First-principles data

- Cu3PSe4 [Pmn21], Pt substituting for Cu (site 2 of 2), 1 in 12: hybrid DFT (HSE06) (remark: doubtful: it includes the strain energy of another functional's geometry) substitution energy 1.49 eV
- In<sub>2</sub>AgAsS<sub>2</sub> [I-4m2], Te-on-As substitution (TeAs), on 1 of 5 sublattice sites: DFT (r2SCAN) substitution energy 0.70 eV
- L10 FeNi [P4/mmm], Cd-on-Fe substitution (CdFe), on 1 of 16 sublattice sites: DFT-PBEsol substitution energy 1.08 eV
- ZrNi<sub>2</sub>Ge<sub>2</sub> [P4/nmm], Al-on-Ge substitution (AlGe) (5-fold site), on 1 of 16 sublattice sites: MACE-MPA-0 (machine-learned potential) substitution energy 0.40 eV
- L12 Fe3Pt [Pm-3m], Co substituting for Fe, 1 in 24: PET-OMat-S (machine-learned potential) substitution energy -0.10 eV
- GaAl7P7As [Cm], Ge substituting for Al (site 1 of 7), 1 in 14: PET-MAD-S 1.6+D3(BJ) (machine-learned potential) substitution energy 1.39 eV
- AlTiSr<sub>2</sub>O<sub>6</sub> [Fm-3m], Ba-on-Sr substitution (BaSr), on 1 of 8 sublattice sites: SevenNet-0 (machine-learned potential) substitution energy 0.56 eV
- SnCu<sub>2</sub>BeTe<sub>4</sub> [I-4], As-on-Te substitution (AsTe), on 1 of 16 sublattice sites: PET-MAD-S 1.6+D3(BJ) (machine-learned potential) substitution energy 0.54 eV
- SnPt2SSe5 [P3m1], Te substituting for S, 1 in 4: r2SCAN+D3(BJ) substitution energy 0.03 eV
- CdAg<sub>2</sub>SiS<sub>4</sub> [Pmn2<sub>1</sub>], As-on-S substitution (AsS) (site 1 of 3), on 1 of 16 sublattice sites: DFT (r2SCAN) substitution energy 1.80 eV
- Ba2Ga3Sn5 [C222], Al substituting for Sn (site 1 of 4), 1 in 15: PET-MAD-S 1.6 (machine-learned potential) substitution energy 0.12 eV
- Pd<sub>3</sub>Ta [P2<sub>1</sub>/m], Ni-on-Pd substitution (NiPd) (site 4 of 4), on 1 of 24 sublattice sites: DFT (r2SCAN) substitution energy 0.44 eV
- In<sub>2</sub>AgAu<sub>6</sub>Sb [Cm], Pb-on-In substitution (PbIn) (10-fold site), on 1 of 6 sublattice sites: DFT-PBEsol substitution energy 0.52 eV
- distrontium stannate [P4<sub>2</sub>/ncm], Se-on-O substitution (SeO) (site 1 of 3), on 1 of 16 sublattice sites: MACE-MPA-0 (machine-learned potential) substitution energy 4.86 eV
- TaHfSe [P4/nmm], Mo-on-Ta substitution (MoTa), on 1 of 8 sublattice sites: rVV10 substitution energy -0.08 eV
- hexagonal gadolinium indate, Mn-on-In substitution (MnIn), on 1 of 6 sublattice sites: DFT (r2SCAN) substitution energy -0.71 eV